α-Al₂O₃ (R-3c), gallium dopant on an aluminum site, charge +1, spin 1/2, about C1 symmetry, nucleus: Al with 6 O at 1.83 to 2.03 Å, 2.03 Å from the atom with the most spin; DD-PBE0 on HSE06 geometries (remark: the isotropic part lacks core polarization); isotropic ²⁷Al hyperfine coupling a -8.19 MHz; axial ²⁷Al hyperfine coupling b (A∥ = a + 2b) 0.78 MHz
gas-phase electron-impact dissociative ionization e + Zr(OH)₂ → Zr(OH)⁺ + OH + 2e; B2GP-PLYP-D3(BJ)//ωB97X-D3(BJ) (remark: not checked against measurements; a ground state's spin is unsure); thermochemical threshold energy at 0 K 11.60 eV
α-cristobalite SiO2(101) with 4.9 single silanols per nm², reaction O-W(NtBu)2(NMe2)* + H2O → O-W(NtBu)2(OH)* + HNMe2 (co-reactant's ligand exchange; following O-H* + W(NtBu)2(NMe2)2 → O-W(NtBu)2(NMe2)* + HNMe2; the grafted W is bonded to one O of the surface), 1.63 nm² cell; ωB97M-V//r2SCAN+rVV10 (remark: r2SCAN+rVV10 missed its lab check on barriers); activation barrier (from the adsorbed state) 0.63 eV; transition-state energy (relative to the separated reactants) -0.04 eV; reverse barrier (from the adsorbed products) 0.79 eV; overall barrier (largest rise from any state to a later one, desorption included) 0.93 eV
(CH₃)₃CN adlayer on the Si-terminated NbSi₂ (10-12) facet, 1.53 nm² cell; r2SCAN+rVV10//rev-vdW-DF2 (remark: not checked against measurements); mean formation energy per adsorbate (0.7 per nm², against CH4(g), NH3(g) and H2(g)) 1.87 eV; mean formation energy per adsorbate (1.3 per nm², against CH4(g), NH3(g) and H2(g)) 1.90 eV; mean formation energy per adsorbate (2.0 per nm², against CH4(g), NH3(g) and H2(g)) 1.91 eV; mean formation energy per adsorbate (2.6 per nm², against CH4(g), NH3(g) and H2(g)) 2.02 eV; mean formation energy per adsorbate (3.3 per nm², against CH4(g), NH3(g) and H2(g)) 2.23 eV; mean formation energy per adsorbate (3.9 per nm², against CH4(g), NH3(g) and H2(g)) 2.46 eV
ZnO, nitrogen dopant on an oxygen site, charge 0, spin 1/2, about Cs symmetry, nucleus: Zn with 1 N at 1.96 Å and 3 O at 1.97 to 1.99 Å, 1.96 Å from the atom with the most spin; HSE06 hybrid DFT (remark: its structure isn't quite that of the measured centre; the isotropic part lacks core polarization); isotropic ⁶⁷Zn hyperfine coupling a -14.7 MHz; axial ⁶⁷Zn hyperfine coupling b (A∥ = a + 2b) 4.15 MHz
gallium-doped wurtzite Al₀.₇₅Sc₀.₂₅N (16.7% of cation sites), (0001) film at +1% biaxial strain, one quasi-random Al28Sc12Ga8N48 cell, lowest unconstrained path found for polarization reversal in 48 formula units; DFT (PBEsol) (remark: not checked against measurements); switching barrier 73.9 meV per formula unit
H-passivated Si(100)-2×1 surface made up of H–Si–Si–H dimers, band of the skeletal bend at N bonded to two C and Hf (mixed with the skeletal bend at Hf bonded to three N and Si; the higher in wavenumber of 2 such; 2 modes per cell) at the reacting site after the step Si-H* + Hf(NEtMe)4 → Si-Hf(NEtMe)3* + HNEtMe, 1.2 nm² cell; DFT (PBEsol) (remark: the product may have lower forms); harmonic wavenumber (intensity-weighted mean) 405 cm-1
gaseous W(N2), name: (dinitrogen)tungsten; binary-encounter-Bethe (BEB) theory on Hartree-Fock orbitals with an ωB97M-V threshold (remark: not checked against measurements; its ionization threshold is unsure; Hartree-Fock's electronic state may differ from DFT's; a ground state's spin is unsure); total electron-impact ionization cross section at 8 eV 0.254 Å²; total electron-impact ionization cross section at 10 eV 0.959 Å²; total electron-impact ionization cross section at 12 eV 2.06 Å²; total electron-impact ionization cross section at 15 eV 3.42 Å²; total electron-impact ionization cross section at 20 eV 5.01 Å²; total electron-impact ionization cross section at 30 eV 7.10 Å²
the gas-phase reaction SiHMe3 → SiMe3 + H; a collision-limit estimate on r2SCAN-D4//PBE0-D3(BJ) (remark: not checked against measurements); log10 of an upper bound on the high-pressure rate constant in s⁻¹ (200 °C) -24.6; log10 of an upper bound on the high-pressure rate constant in s⁻¹ (300 °C) -17.3; log10 of an upper bound on the high-pressure rate constant in s⁻¹ (400 °C) -12.2
Cu(111) under a methylated silica monolayer that faces it with 2 methyl groups and 2 hydroxyl groups per Si8O12 cell, a model of a low-k dielectric; RPBE+D4 (remark: not checked against measurements; an idealized interface; its dispersion energy is unsure); work of adhesion 0.273 J/m²
the gas-phase dissociation FeCp(SiH3)(CO)2 → Fe(SiH3)(CO)2 + Cp; B2GP-PLYP-D3(BJ)//ωB97X-D3(BJ) (remark: not checked against measurements; the double hybrid and the other functionals disagree; a ground state's spin is unsure); bond dissociation energy at 0 K 5.23 eV
the product complex of the gas-phase ligand exchange WBr5 + Si2H6 → WHBr4 + SiH3SiH2Br, doublet; ωB97M-V//ωB97X-D3(BJ) (remark: not checked against measurements; strong spin-orbit coupling is left out); enthalpy at 298 K relative to the separated reactants -39.8 kJ/mol
isolated system of one neutral bromine atom and one neutral zirconium atom, lowest electronic state found, spin-unrestricted; scalar-relativistic r2SCAN; net number of unpaired spins (1.3 Å apart) 3; net number of unpaired spins (1.4 Å apart) 3
InGaZnO4 (P2/m), vacancy of Zn next to interstitial H, Ga and Zn ordered in rows, charge 0, spin 1/2, about C1 symmetry, nucleus: In with 6 O at 2.14 to 2.24 Å, 3.08 Å from the atom with the most spin; r2SCAN on HSE06 geometries (remark: this charge is never the stable one; the isotropic part lacks core polarization); isotropic ¹¹⁵In hyperfine coupling a -17.9 MHz; axial ¹¹⁵In hyperfine coupling b (A∥ = a + 2b) -0.69 MHz
gaseous SiHClI2, name: chlorodiiodosilane; B2GP-PLYP-D3(BJ)//ωB97X-D3(BJ); vertical ionization energy 9.56 eV
one Ca atom on free-standing monolayer 1H-MoS2 with one S vacancy in the upper face, where it lands from above, in a periodic sheet of 80 atoms; HSE06+rVV10 on r2SCAN+rVV10 geometries; highest filled level relative to the vacuum (on the atom's side) -5.32 eV; lowest empty level relative to the vacuum (on the atom's side) -3.87 eV
2L WS₂ (3R, AbA/BcB), sites lettered from the bottom, anions in capitals; rev-vdW-DF2 with spin-orbit coupling (remark: not checked against measurements); splitting of the top two valence bands at K 69 meV; mean electrostatic potential at the upper layer's atoms minus the lower's -59.5 mV
In_Cu defect 2.1 Å below the Cu(111) surface; r2SCAN+rVV10 on rescaled rev-vdW-DF2 geometries (remark: the same calculation in rev-vdW-DF2 missed its lab check on pure metals); substitution energy (In taken from gaseous InH3 minus 3/2 H2, Cu returned to solid Cu) -1.56 eV; segregation energy (from the like site 4.1 Å deep, negative if this site is favored) 0.05 eV
Cu at the Σ3 (111)[1-10] symmetric tilt grain boundary in fcc Ir, one solute atom per 0.77 nm²; r2SCAN meta-GGA (remark: not checked against measurements); free-surface segregation energy from a substitutional site in bulk Ir (negative if bound) (solute at its most stable site on either fracture surface) -0.34 eV
thermal atomic layer deposition of CoSi₂ from sequential pulses of Co(Me-amd)2, SiH₄ and H₂ on the Si-terminated CoSi₂(111) surface, doses: 10 Pa for 2 s then 100 Pa for 10 s then 100 Pa for 10 s, with 5 s purges, Me-amd: N,N'-dimethylacetamidinate; a mean-field microkinetic model on r2SCAN+rVV10//rev-vdW-DF2 (worse than guessing on published processes) (remark: this model missed its lab check; growth from the precursor alone may be false; the precursor already loosens a ligand as it lands; the model has no sink for the precursor's carbon, so any that stays limits growth; the precursor may be bound too weakly, as this method favours another spin; self-limited growth, with solid SiC favoured; the amount may depend on the film's assumed reach); net Co growth per cycle (200 °C) 16 atoms/nm²; net Si growth per cycle (200 °C) 33 atoms/nm²
gas-phase dissociative electron attachment e⁻ + GaMeBr2 → GaMeBr + Br⁻; r2SCAN-D4//ωB97X-D3(BJ) (remark: not checked against measurements); thermochemical threshold energy at 0 K 0.44 eV
F⁻ pathway for Si–O cleavage of the SiO_xN_y model cluster Si(NH₂)₃-OSiH₃ in water, 3 further explicit waters, etchant at 1 mol/L, associative path; PBE0-D3(BJ)/SMD//B3LYP-D4 (remark: this method missed its lab check; the change with temperature is unreliable); log10 of the Eyring rate per bond in s⁻¹ (80 °C, 1 mol/L of etchant) 1.0
Si₀.₅Ge₀.₅(100)-(2×1) at 1 ML H coverage (one H on each dimer atom), band of the bend of SiH bonded to three Ge (2 modes per cell) at the reacting site before the step Si-H* + SiMe3(NMe2) → Si-SiMe3* + HNMe2, 1.2 nm² cell; r2SCAN+rVV10 (remark: not checked against measurements; this method's intensities are noisy on Si and Ge, and weak ones by twofold or more; one random arrangement of the alloy); infrared intensity (per cell, field normal to the surface) 0.1 km/mol
BuNH2 adsorbed on bare Mo(110), coverage 0.89 per nm², intact; r2SCAN+rVV10 (remark: this method missed its lab check); adsorption energy (negative if bound) -1.65 eV
clean TiN (100) facet, reaction [C6H5S]* + Ru(EtCp)2 → EtCp* + [C6H5S]Ru(EtCp) (Ru(EtCp)2 = bis(ethylcyclopentadienyl)ruthenium) at a full inhibitor layer of benzenethiol (bound by PhSH → C6H5S* + ½ H2; 2.8 per nm²), less one molecule per cell,, 1.78 nm² cell; r2SCAN+rVV10 (remark: not checked against measurements; a lower path may exist; from a constrained structure, not a true saddle); transition-state energy (relative to the separated reactants) 2.29 eV
the gas-phase dissociation Mg(OH)(OtBu) → Mg(OtBu) + OH; B2GP-PLYP-D3(BJ)//ωB97X-D3(BJ) (remark: not checked against measurements); bond dissociation energy at 0 K 4.59 eV
wurtzite Al0.83Sc0.17N with Y on 12.5% of the cation sites, stress-free, one quasi-random Al34Sc8Y6N48 cell; r2SCAN meta-GGA (remark: the same calculation in r2SCAN+rVV10 missed its lab check); optical permittivity perpendicular to c 4.93; optical permittivity along c 5.14
amorphous In-Ga-Zn-O (In:Ga:Zn = 10:1:1), O atom (bonded to 3 In at 2.06 to 2.13 Å), defect-free, quenched sample 1; HSE06 on r2SCAN geometries (remark: such values missed their lab check; a learned potential made the glass); quadrupole coupling C_Q of ¹⁷O 4.59 MHz
4H-SiC, pair made of a phosphorus dopant on a carbon site and an oxygen interstitial, 4H polytype, charge -1, on the C site with 4 Si at 1.89 Å, atom: O with 3 Si at 1.65 to 1.73 Å, part of the defect; HSE06 ΔSCF on r2SCAN geometries (remark: such values missed their lab check); core-level O 1s binding-energy shift (relative to O on C's site at charge +2) -4.77 eV
Hf₀.₅Zr₀.₅O₂ in the polar orthorhombic Pca2_1 phase, (111) film at -1% biaxial strain, one quasi-random Hf16Zr16O64 cell, uniform polarization reversal with the polar and spacer layers swapping roles; HSE06 on r2SCAN+rVV10 geometries (remark: not checked against measurements); switching barrier 55.0 meV per formula unit
anatase TiO2 with 2 Y for Ti and 2 F for O in 8 formula units, lowest arrangement found, stress-free, space group P-1, the ideal anatase cell's axes a ≤ b; DFT-LDA (remark: the same calculation in PBEsol on the r2SCAN+rVV10 structure missed its lab check; the anatase cell is partly reconstructed); optical permittivity along a 5.17; optical permittivity along b 5.69; optical permittivity along c 5.46
a-In₂O₃, In atom (bonded to 6 O at 2.10 to 2.30 Å), defect-free, quenched sample 3; r2SCAN with semicore states (remark: such values missed their lab check, which had only other elements; a learned potential made the glass); quadrupole coupling C_Q of ¹¹⁵In -226 MHz